[DFT (r2SCAN)] Ga solute at the Σ9(221)[1-10] STGB in fcc Al, Γ = 1/0.96 atoms/nm² (remark: only its sign was checked against measurements): Δ(2γ_int) per solute atom in the Rice-Wang model, solute at its most stable site on either fracture surface (negative = embrittling) = -0.20 eV, change in the Griffith work of interfacial separation due to the solute (most stable site on either fracture surface) = -0.03 J m-2
[r2SCAN-D4//PBE0-D3(BJ)] gas-phase reaction InH2I → InH + HI (remark: not checked against measurements; the saddle lies below the separated products): enthalpy of activation at 298 K (one step) = 148.3 kJ/mol
[r2SCAN with HSE06 band edges] alpha-quartz GeO2 in P3121, interstitial Ru (remark: a lower state may be missing; an unsure finite-size correction): ZPL energy for electron capture by the +3 charge state = 3.19 eV, structural relaxation energy after a defect of charge +3 captures an electron = 1.06 eV, emission bandwidth at 300 K for electron capture by a center of charge +3 = 0.62 eV
[DFT (PBEsol)] Si(110) surface with all other sites capped by H, band of the bend of SiH bonded to Ge and two Si (mixed with the bend of SiH bonded to three Si; 2 modes per cell) at the reacting site after the step SiH2Cl2(g) → SiHCl2* + H* (at two bonded surface atoms (bare Ge and bare Ge)), cell covering 1.3 square nanometres (remark: not checked against measurements; the product may have lower forms): IR intensity per cell with the field normal to the surface = 0.8 km/mol
[DFT (r2SCAN)] CuAu-I AlGaAs2, B dopant on an As site, chemically ordered alloy: number of singly occupied orbitals in the -1 charge state = 1, number of singly occupied orbitals in the -2 charge state = 0.0, on-site magnetic moment of B in the -1 charge state, integrated over the PAW sphere = 0.07 μ_B
[PBEsol ΔSCF on HSE06 geometries] orthorhombic Hf0.5Zr0.5O2(100)/amorphous Al2O3 stack, O atom (bonded to 2 Zr at 2.04 to 2.18 Å and 1 Hf at 2.12 Å; 5.8 Å into the orthorhombic Hf0.5Zr0.5O2 from the interface) in a stack (remark: atoms' shifts narrowly missed their lab check; one small model of the interface; the alloy is an ordered stand-in): ΔBE(O 1s) vs. the o-Hf0.5Zr0.5O2 interior mean = -0.13 eV, initial-state part of the O 1s shift (relative to the mean line inside the orthorhombic Hf0.5Zr0.5O2) = -0.09 eV, final-state (screening) part of the O 1s shift (relative to the mean line inside the orthorhombic Hf0.5Zr0.5O2) = -0.04 eV
[PBEsol + Boltzmann transport with a constant mean free path] Cu2SrSb2 in P4/nmm, DFT-r2SCAN optimised crystal structure (remark: not checked against measurements): Δρ_⊥/ρ_0 (orbital, averaged over three axes, Bλ = 100 T·nm) = 3.7 %, Δρ_⊥/ρ_0 (orbital, averaged over three axes, Bλ = 1000 T·nm) = 110 %, longitudinal orbital MR ratio [ρ(B) − ρ(0)]/ρ(0) at Bℓ = 100 T nm, three-axis mean = 0.59 %, longitudinal orbital MR ratio [ρ(B) − ρ(0)]/ρ(0) at Bℓ = 1000 T nm, three-axis mean = 9.2 %
[DFT (r2SCAN)] CuAl2 in I4/mcm, H-O pair (interstitial H and interstitial O), θ phase structure, 96-site supercell, 2.90 Å apart, sharing no host neighbours, H beside 2 Al, O beside 4 Al (remark: not checked against measurements): binding energy (positive for attraction) = 0.114 eV
[r2SCAN+rVV10] tetragonal (P42/nmc) Hf0.5Zr0.5O2 with Ca on 3.12% of the cation sites, compensating vacancies on 1.56% of the O sites and uncompensated vacancies on 3.12% of the O sites, stress-free, one quasi-random Zr16Hf15CaO61 cell: density ρ = 8.047 g/cm3, effective frequency of the polar lattice vibrations = 138 cm-1
[DFT (r2SCAN)] amorphous In-Ga-Zn oxide (In:Ga:Zn = 1:1:2), O atom (bonded to 1 In, 1 Ga and 2 Zn at 1.90 to 2.30 Å), defect-free, quenched sample 6 (remark: such values missed their lab check; a learned potential made the glass): ¹⁷O quadrupolar coupling constant C_Q = 4.06 MHz, electric field gradient asymmetry parameter = 0.60
[DFT-LDA] wurtzite Al0.75Sc0.25N with 4.17% Y on the cation sublattice, zero external stress, random alloy modelled by one Al34Sc12Y2N48 SQS (remark: the same calculation in r2SCAN+rVV10 missed its lab check): k_t² = 19.5 %
[r2SCAN+rVV10] hydrogen-passivated Ge(100)-2×1 surface with one hydrogen atom on each dimer atom, etch step (*Ge)2(*GeH)GeH + HF(g) → (*Ge)2GeHF + *GeH2 (HF breaking the Ge-Ge dimer bond), computational cell spanning 1.28 nm² in the surface plane (remark: not checked against measurements): energy change on adsorption of the intact reactant (negative if bound) = -0.19 eV, product energy minus the sum of the isolated reactant energies = -0.34 eV
[DFT (r2SCAN)] TiN in Fm-3m, relaxed [111] tensile loading at a fixed hydrostatic pressure of 4 GPa, with the pressurized crystal as the stress and strain reference (remark: past the first instability in r2SCAN): true tensile stress at 17.5% strain = 71.4 GPa, true tensile stress at 20% strain = 79.5 GPa, true tensile stress at 22.5% strain = 86.8 GPa, true tensile stress at 25% strain = 93.3 GPa, true tensile stress at 27.5% strain = 99.2 GPa, true tensile stress at 30% strain = 104.5 GPa
[r2SCAN+rVV10] Hf0.5Zr0.5O2 with the monoclinic P21/c structure and 12.5% cationic substitution by Ti, ε_xx = ε_yy = 0% referred to the polar phase's (001) plane, this phase's own lowest-energy orientation, one SQS realization, Hf14Zr14Ti4O64: mean BEC of Ti = 5.14 e, mean BEC of Hf = 5.24 e, mean BEC of Zr = 5.30 e, mean BEC of O = -2.63 e
[DFT-LDA] parallel bilayer of SnSe2 midway between AbC AbC and AbC BcA stacking, site order: bottom to top, uppercase = anion (remark: not checked against measurements): ΔE_stack vs. AbC AbC = 45.51 meV per unit cell, distance from the top atomic plane of the lower layer to the bottom atomic plane of the upper layer = 2.972 angstrom
[scalar-relativistic r2SCAN] an isolated pair of neutral Ar and Kr atoms, lowest electronic state found, relative to the separate atoms (remark: this method missed its lab check on noble gases' repulsion below 80 eV): interatomic potential at 1.1 Å = 93.66 eV, interatomic potential at 1.2 Å = 65.72 eV, interatomic potential at 1.3 Å = 47.69 eV, interatomic potential at 1.4 Å = 35.72 eV, interatomic potential at 1.5 Å = 27.21 eV, interatomic potential at 1.6 Å = 20.42 eV